Calculated properties

Crystal & Symmetry & System & Method & Result \\
\hline
Ba$_{2}$AuCu & Fm-3m, cubic & on the lattice of Ca2AuCu & vdW-DF-cx & lowest zone-center optical phonon frequency (negative if imaginary) 100.7 cm^-1 \\
In4P2AsSb & P3m1 & -2% biaxial strain in the (0001) plane & vdW-DF2 & lowest zone-center optical phonon frequency (negative if imaginary) 26.88 cm^-1 \\
Ni$_{3}$Ge & P6$_{3}$/mmc, hexagonal & +2.4% uniaxial strain along [1-100] & r2SCAN meta-GGA & lowest zone-center optical phonon frequency (negative if imaginary) 29.82 cm^-1 \\
Pd5AuIn2 & I4/mmm & - & PET-OMAD-S (machine-learned potential) & lowest zone-center optical phonon frequency (negative if imaginary) 61.78 cm^-1 \\
CaHf$_{2}$Pt$_{2}$ & I4/mmm, tetragonal & - & HSE06 hybrid DFT & lowest zone-center optical phonon frequency (negative if imaginary) 109.5 cm^-1 \\
B$_{2}$PAs & P-4m2, tetragonal & at 16 GPa & GGA-PBEsol & lowest zone-center optical phonon frequency (negative if imaginary) 239.3 cm^-1 \\
Ga$_{3}$AlAs$_{2}$Sb$_{2}$ & Pmm2, orthorhombic & - & optPBE-vdW & lowest zone-center optical phonon frequency (negative if imaginary) 47.70 cm^-1 \\
ordered InP$_{0.8}$Sb$_{0.2}$ & Imm2, orthorhombic & - & PET-OMAD-S (machine-learned potential) & lowest zone-center optical phonon frequency (negative if imaginary) 41.33 cm^-1 \\
CrIr$_{3}$ & Pm-3m, cubic & +3% uniaxial strain along [111], other dimensions held & GGA-PBEsol & lowest zone-center optical phonon frequency (negative if imaginary) 107.4 cm^-1 \\
AgIn$_{3}$As$_{2}$Se$_{2}$ & P-4m2, tetragonal & - & GGA-PBEsol & lowest zone-center optical phonon frequency (negative if imaginary) 29.87 cm^-1; direction-averaged lattice contribution to the thermal conductivity at 300 K 2.569 W/m-K; lattice contribution to the thermal conductivity normal to the c axis at 300 K 3.018 W/m-K; average κ$_{L}$ at 300 K (isotopically pure) 2.575 W/m-K \\
CsAgMgTe2 & I-4m2 & +1.5% uniaxial strain along [100] & r2SCAN meta-GGA & lowest zone-center optical phonon frequency (negative if imaginary) 41.69 cm^-1; average high-frequency dielectric constant 5.365; mean long-wavelength refractive index 2.316 \\
YMn₂Si₂ & I4/mmm & on the lattice of ScMn2Si2 & GGA-PBEsol & lowest zone-center optical phonon frequency (negative if imaginary) 193.6 cm^-1 \\
Ge7Si & Cm & +6.75% shear strain between [100] and [010] & MACE-MPA-0 (machine-learned potential) & lowest zone-center optical phonon frequency (negative if imaginary) 66.90 cm^-1 \\
NaInF$_{2}$Cl$_{2}$ & P4/mmm, tetragonal & - & PET-MAD-S 1.6 (machine-learned potential) & lowest zone-center optical phonon frequency (negative if imaginary) -65.16 cm^-1 \\
SrBeSbH & P3m1, trigonal & -1.5% uniaxial strain along [0001] & HSE06 hybrid DFT & lowest zone-center optical phonon frequency (negative if imaginary) 125.2 cm^-1 \\
MgZnSSe & P-4m2, tetragonal & - & r2SCAN+D4 & lowest zone-center optical phonon frequency (negative if imaginary) 56.83 cm^-1; average high-frequency dielectric constant 4.889; mean long-wavelength refractive index 2.211; optical birefringence (extraordinary minus ordinary) -0.032 \\